DFT results

Q: What does r2SCAN give for Fe4GaIr2Si (P-4m2)?
A: The logarithmic derivative of the magnetic moment with respect to volume is 0.96 and the bulk modulus is 205 GPa.